Simulation summary

| crystal | space group | system | method | remark | result |
|---|---|---|---|---|---|
| anatase-phase TiO2 with 1 Pb substituted for Ti and 1 O atom removed in a cell of 8 formula units | - | lowest arrangement found, stress-free | r2SCAN+rVV10 | this method missed its lab check; the rutile cell is partly reconstructed; the anatase cell is partly reconstructed; these methods wrongly put other TiO2 phases below rutile | ΔE vs. rutile 14.7 meV per formula unit |
| an extra Mo atom in amorphous HfSiO4 | - | charge +1, Fermi level at mid-gap, mean over cells' lowest sites | HSE06 on r2SCAN geometries | not checked against measurements; a learned potential made the glass | solution energy (atomic Mo reference) -3.03 eV |
| nitrogen vacancy (V_N) in the vicinity of the SiO2/GaN(1-100) interface | - | 3.4 Å into the GaN from interface 2, at a site bonded to 4 Ga | TASK | one site in one model; a metastable level in HSE06; the same calculation in HSE06 missed its lab check | thermodynamic charge transition level ε(+3/+2) referenced to the GaN valence band maximum 0.18 eV; thermodynamic charge transition level ε(+2/+1) referenced to the GaN valence band maximum 0.01 eV |
| melt-quenched amorphous InGaZnO4 (quench rate 270 K/ps) | - | O atom (bonded to 2 In, 1 Ga and 1 Zn; to 1 In, 1 Ga and 1 Zn without the defect; 3.74 Å from the defect) at an O vacancy holding two H (charge +2; as one H on metal and a hydroxyl; the missing O was bonded to 3 Zn; nearest metals Zn at 1.8 Å, Zn at 2.2 Å, Zn at 2.5 Å, Zn at 3.2 Å and In at 3.7 Å) | r²SCAN | such values missed their lab check; a learned potential made the glass | ¹⁷O quadrupolar coupling constant C_Q 1.87 MHz; η (EFG) 0.15 |
| amorphous SiO2 with 4.1 OH/nm² | - | reaction Ru(PhEt)(Et-chd) → Ru(PhEt)* + Et-chd (with further changes of bonds; Ru(PhEt)(Et-chd) = (1-ethyl-1,4-cyclohexadiene)(ethylbenzene)ruthenium), 1.45 nm² cell, gas at 10 Pa | transition-state theory on HSE06-D3(BJ)//r2SCAN+rVV10 | r2SCAN+rVV10 missed its lab check on sticking probabilities; a higher saddle may lie on the way; a lower path may exist; one patch of a glass that a learned potential made; other bonds change too; the products lie above the transition state; the slab has a lower form | lg of the reactive collision probability at the surface at 250 °C -9.5 |
| cubic GaAs | - | missing arsenic atom, charge +2, spin 1/2, about C3v symmetry, nucleus: Ga with 3 As at 2.41 to 2.42 Å, with the most spin, mean of 3 alike | r2SCAN on HSE06 geometries | this charge is never the stable one; the isotropic part lacks core polarization; in a test radical the isotropic part was over 25% off the all-electron value | isotropic hf interaction constant a of ⁶⁹Ga 110 MHz; b(⁶⁹Ga) (axial hf term, A∥ = a + 2b) 33.7 MHz |
| amorphous In-Zn oxide (In:Zn = 5:1) | - | O atom (bonded to 3 In and 1 Zn; 3.25 Å from the defect) at an O vacancy (charge +2; the missing O was bonded to 4 In and 1 Zn; nearest metals Zn at 2.2 Å, In at 2.5 Å, In at 2.6 Å, In at 2.7 Å and In at 2.8 Å) | r²SCAN | not checked against measurements; a learned potential made the glass; without the cell's charged background, about 0.2 eV higher per unit of positive charge; with the core hole its sign may differ | initial-state chemical shift of the O 1s binding energy from its mean in the defect-free film 0.20 eV; initial-state ΔBE(O 1s) vs. the same atom without the defect 0.34 eV |
| the gas-phase dissociative electron attachment e⁻ + IrCp → Ir + Cp⁻ | - | - | B2GP-PLYP-D3(BJ)//ωB97X-D3(BJ) | not checked against measurements; includes a large, rough spin-orbit shift | thermochemical threshold at 0 K 1.25 eV |
| pristine W(110) | - | surface W atom (bonded to 2 H and 10 W, and to S of the adsorbate; 0.1 Å above the adsorbate-free surface's top heavy atom) beside reacted H2S (split into S (on W) and 2 × H (on W)), coverage 0.88 per nm² | RPBE ΔSCF on r2SCAN+rVV10 geometries | its lab check passed, but had no case like this; other products may be lower | W 4f7/2 core-level binding energy (CLBE, Fermi-level reference, aligned to one measured peak) 31.49 eV; ΔE_B(W 4f7/2) relative to the substrate line 0.09 eV |
| 4H-SiC | - | silver replacing silicon, in its lowest form at each charge | r²SCAN | the spin is unsure; not checked against measurements | lowest principal elastic dipole moment at charge -1 and E_F = E_v (positive sign: defect expands the lattice) 8.7 eV; intermediate principal value of the force dipole tensor (elastic dipole, positive for dilation of the crystal) in the -1 charge state, E_F at the valence band top 8.7 eV; largest principal value of the elastic dipole tensor in charge state -1 with the Fermi level at the VBM (positive for lattice expansion) 21.7 eV |
| Cp adsorbed on Ru(10-11) | - | - | rev-vdW-DF2 | this method missed its lab check | formation energy referenced to gas-phase CH4 and H2 3.27 eV |
| pristine NiAl (110) facet | - | surface Ni atom (bonded to 6 Al and 4 Ni, and to Mo of the adsorbate; 0.3 Å below the adsorbate-free surface's top heavy atom) beside intact adsorbed MoO2Cl2, coverage 1.08 per nm² | RPBE ΔSCF on r2SCAN+rVV10 geometries | its lab check passed, but had no case like this | Ni 2p3/2 core-level binding energy (CLBE, Fermi-level reference, aligned to one measured peak) 853.40 eV; ΔE_B(Ni 2p3/2) relative to the substrate line 0.52 eV |
| gas-phase reaction Ru(C2H5)Cp(CO)2 + cyclo[OSiH2OSiH2OSiH2] → Ru(OSiH2OSiH2OSiH2CH2CH3)Cp(CO)2 | - | second reactant: a molecular model of a siloxane ring of three Si; surface modeled: silica | ωB97X-D3(BJ) | - | Ru–C interatomic distance for the bond that reacts in the first reactant 2.13 angstrom; Ru–C Mayer bond order in the first reactant (reacting bond) 0.91; Hirshfeld charge of Ru in the first reactant 0.33 e; R_Si–O (reacting bond in reactant 2) 1.64 angstrom; second-reactant Mayer bond order for the Si–O bond that undergoes reaction 1.11; Hirshfeld atomic charge of Si at the reaction center in reactant 2 0.51 e |
| Pt | Fm-3m | in shear on (111) along [-1-12], other stresses relaxed | RPBE | sensitive to the electronic smearing; past the first instability in r2SCAN | τ_true(γ = 21%) 3.99 GPa |
| amorphous HfO2 with 6.7 OH/nm² | - | reaction OH* + ethanedithiol → C2H5S2* + H2O (ethanedithiol = 1,2-ethanedithiol), 1.19 nm² cell | optB88-vdW//r2SCAN+rVV10 | not checked against measurements; one patch of a glass that a learned potential made; the product isn't quite the equation's | ΔE, separated reactants → adsorbed products -0.68 eV; overall reaction energy, separated reactants to separated products -0.25 eV |
| non-crystalline Al2O3 bearing 7.2 fluorine atoms per nm² | - | etch step *AlF2 + HCl(g) → *AlF2-Cl + H (on 1 O) (HCl splitting its H-Cl bond), at a site with one Al that starts bonded to F at 1.65, F at 1.72, O at 1.79 and O at 1.82 Å, 1.11 nm² cell | rev-vdW-DF2//r2SCAN+rVV10 | not checked against measurements; one patch of a glass that a learned potential made; one site of one small amorphous model; other bonds change too; the surface is metastable, as it has a lower form | energy of the same dissociation (from the separated reactants to its lowest product found, which may be bonded otherwise than in the equation) -1.45 eV |
| reactant complex of the gas-phase reaction HfCp2Cl2 + SiH(NH2)3 → HfHCp2Cl + SiCl(NH2)3 | - | singlet; second reactant: a molecular model of a hydride on nitride; surface modeled: silicon nitride | ωB97X-D3(BJ) | - | entropy minus the summed entropies of the isolated reactants, all at 1 bar and 298 K -196.7 J/(mol K); hafnium–nitrogen interatomic distance for the additional bond joining the reactants 2.37 angstrom; Hf-N Mayer bond order (extra bond between the reactants) 0.49; Hirshfeld group charge Q of the atoms originating from the first reactant -0.15 e |
| freestanding (100)-oriented tetragonal Hf0.5Zr0.5O2 (P42/nmc) thin film with a thickness of 8 cation layers | - | indexed on a 3.6 × 3.6 × 5.2 Å cell, Hf and Zr in alternate planes, with 1 × (O replaced by NH) on each face per 37 Å² cell | r2SCAN on r2SCAN+rVV10 geometries | not checked against measurements | energy of the parent bulk crystal relative to the bulk monoclinic (P21/c) phase 113.7 meV per cation |
| β-Si3N4(0001) with 6.0 OH/nm² and 6.0 NH/nm² | - | dichlorobis(cyclopentadienyl)hafnium adsorbed, 1.50 nm² cell | r2SCAN+rVV10 | the slab has a lower form | closest approach of the molecule's Cl to any surface H atom 2.28 angstrom; Bader net charge of the adsorbate 0.06 e |
| the reaction CH2C(CH2)N* → CH2CN* + CH2* on Cu(111) | - | - | harmonic transition-state theory on r2SCAN+rVV10//rev-vdW-DF2 | the same calculation in rev-vdW-DF2 missed its lab check on barriers | log10(k_1/s⁻¹), forward step, T = 200 °C 1.6; log10(k_1/s⁻¹), forward step, T = 300 °C 3.7; log10(k_1/s⁻¹), forward step, T = 400 °C 5.3; base-10 logarithm of the per-site reverse rate constant in s⁻¹ at 300 °C and unit coverages 7.8 |
| dissociation of adsorbed SiI into adsorbed I and Si on the Ni-terminated δ-Ni2Si(100) surface (lattice parameters b < a < c) | - | - | optB88-vdW//rev-vdW-DF2 | the same calculation in rev-vdW-DF2 missed its lab check; a bond is so stretched that an adsorbate may be little more than its pieces | barrier height from the adsorbed reactant to the transition state 0.18 eV |
| aqueous cleavage of the Si-O bond of SiF3-OSi(CH3)3 (a cluster model of a silylated oxide or low-k film) by HF | - | 3 further explicit waters, etchant at 1 mol/L, associative path | ωB97M-V/SMD//B3LYP-D4 | this method missed its lab check | ΔG‡ at 25 °C (maximum rise in G from the reactants or any prior minimum) 43.3 kJ mol⁻¹; log10 of the Eyring rate constant per bond (s⁻¹) at 25 °C and 1 M etchant 5.2; log10 of the bimolecular Eyring rate constant per bond (L mol⁻¹ s⁻¹, 25 °C, dilute limit) 5.2 |
| GeTe(11-20) slab | No. 160 | polar rhombohedral structure, 16.8 Å slab, relaxed in the 1×1 cell, cut between atomic planes 2.09 Å apart, with Ge and Te outermost on both sides, for the outermost Te atom | r²SCAN | - | z − z_bulk (z along the outward surface normal) -0.01 angstrom; in-plane shift Δr_∥ from the bulk lattice site 0.11 angstrom; Bader charge -0.43 e; minimum Te-Ge distance 2.652 angstrom |
| gas-phase dissociation SnEt3Cl → SnEt2Cl + C2H5 | - | - | ωB97M-V//ωB97X-D3(BJ) | not checked against measurements | energy required to break the bond at T = 0 K 2.74 eV |
| attack of HF in water that breaks the Si-Si bond of SiH(GeH3)2-SiH3 (a model cluster for SiGe) | - | 3 further explicit waters, etchant at 1 mol/L, direct path with no adduct | ωB97M-V/SMD//B3LYP-D4 | this method missed its lab check; the change with temperature is unreliable | ΔG‡ at 80 °C (maximum rise in G from the reactants or any prior minimum) 127.5 kJ mol⁻¹; log10 of the Eyring rate constant per bond (s⁻¹) at 80 °C and 1 M etchant -6.0 |
| SiC adsorbed on Al-terminated Al3Ti(110) | - | - | RPBE//rev-vdW-DF2 | the same calculation in rev-vdW-DF2 missed its lab check | E_f [CH4(g)/SiH4(g)/H2(g) reference] 1.80 eV |
| Lu-doped wurtzite GaN with Lu on 33.3% of cation sites | - | (0001) film at +3% biaxial strain, one quasi-random Ga32Lu16N48 cell | r2SCAN+rVV10 | - | density ρ 7.484 g/cc; effective frequency of polar phonons polarized perpendicular to c 471 cm⁻¹; effective frequency of polar phonons polarized along c 390 cm⁻¹ |
| the gas-phase reaction Nb(CH3O)5 → Nb(CH3O)4 + CH3O | - | - | rev-vdW-DF2//PBE0-D3(BJ) | not checked against measurements | reaction enthalpy Δ_rH at T = 298 K 382.5 kJ mol⁻¹ |
| the aqueous equilibrium [NbO(C3H2O4)(OH)(H2O)2] ⇌ [NbO(C3H2O4)(OH)2(H2O)]⁻ + H⁺ | - | ligand, in any protonation state: malonate | ωB97M-V/SMD//B3LYP-D4 with no outer waters and a literature proton hydration energy | this method missed its lab check; the method's mean absolute error on like measurements is 4.1 log units | acidity constant pK_a at 25 °C -2.9; standard Gibbs free energy change for the reaction at 25 °C -16.6 kJ mol⁻¹ |
| N-for-O substitution in amorphous In-Zn oxide with 1 In to every 5 Zn | - | at an O site originally bonded to Zn at 2.00 Å, Zn at 2.11 Å, In at 2.15 Å, In at 2.21 Å | HISS | a learned potential made the glass; not checked against measurements, and a related check on crystals missed; one site in one model | reaction energy ΔE for V_O (charge 0) + ½N2 → filled site (charge -1) with E_F at the conduction band minimum (negative if favourable) 0.66 eV; reaction energy ΔE for V_O (charge +2) + ½N2 → filled site (charge -1) with E_F at the conduction band minimum (negative if favourable) 0.31 eV |
| step ZnCl(ad) + H(ad) → HCl(ad) + Zn(ad) on the Rh (111) facet | - | - | harmonic transition-state theory on RPBE//rev-vdW-DF2 | no saddle, and the path may rise further | log10 of the forward reaction rate per site in s⁻¹ at unit coverages and 200 °C -2.9; log10 of the forward reaction rate per site in s⁻¹ at unit coverages and 300 °C 0.1; log10 of the forward reaction rate per site in s⁻¹ at unit coverages and 400 °C 2.1; base-10 logarithm of the per-site reverse rate constant in s⁻¹ at 300 °C and unit coverages 13.0 |
| W–O bond cleavage in WO2(OH)-OWO2OH (a cluster model of WO3) by HCl in aqueous solution | - | 3 further explicit waters, etchant at 1 mol/L, its parts already together, a path on which the metal first binds the new group | ωB97M-V/SMD//B3LYP-D4 | this method missed its lab check; no saddle was found, so a constrained structure stands in for it; in ωB97M-V/SMD it lies below a neighboring minimum, so is no barrier from that side; includes the metal's uptake of water; the metal may hold too few waters; forms with a further bridge, which can be much lower, were left out | Gibbs energy ΔG of the W–O bond-breaking transition state TS3 at 25 °C referenced to infinitely separated reactants 6.5 kJ mol⁻¹ |